Simulation summary

t-ZrO2(100)/Si(100) heterointerface / r2SCAN+rVV10 with HSE06 band edges / Ev(ZrO2) - Ev(Si) -3.96 eV / Ec(ZrO2) - Ec(Si) 0.61 eV [experimental value: the interface of Si with ZrO2: valence band offset 3.04 eV (Si's edge is the higher, film, epitaxial yttria-stabilised ZrO2 on Si(001), XPS core-level), conduction band offset 1.76 eV (in size, XPS)]
Fd-3m MgCu2(100) on P21/c ZnAs2(100) / r2SCAN+rVV10 (remark: this method failed a lab check: work of separation) / work per unit area to separate the interface into two free surfaces 1.29 J m⁻²
Ca0.5Pb0.5GeO3/CaHfO3, (001) orientation, at the in-plane lattice constant of LaGaO3 / a dielectric-dependent hybrid+SOC (remark: this method failed a lab check: barrier for electrons) / Ec(CaHfO3) - Ec(Ca0.5Pb0.5GeO3) 3.789 eV
InP/In0.9375Ga0.0625As0.25P0.75, (001) orientation, at the in-plane lattice constant of InP / HSE06+SOC / Ec(In0.9375Ga0.0625As0.25P0.75) - Ec(InP) -0.113 eV / Ev(InP) - Ev(In0.9375Ga0.0625As0.25P0.75) -0.158 eV / theoretical energy gap of InP 1.384 eV / theoretical energy gap of In0.9375Ga0.0625As0.25P0.75 1.113 eV
P in place of Si at the interface of C54-TiSi2(111) on Si(001), 0.56×10¹⁴ per cm² / DFT-r2SCAN (remark: an idealized interface; this method failed its lab check) / electron barrier change due to interface doping, ΦBn(doped) − ΦBn(clean) -0.02 eV
Co2Si(001)/GaBO3(10-14) junction / r2SCAN+rVV10 / closest atomic contact across the interface 1.99 Å / interface dipole (ID) -0.50 eV
Ag3Hf on amorphous Al2O3 / r2SCAN with HSE06 band edges (remark: a learned potential made the glass; doubtful) / barrier height ΦBp 4.436 eV
PdGe(011)/PtCoO2(0001) junction / r2SCAN+rVV10 / work per unit area to separate the interface into two free surfaces 4.08 J m⁻² / closest atomic contact across the interface 2.27 Å / contact potential across the interface -0.51 eV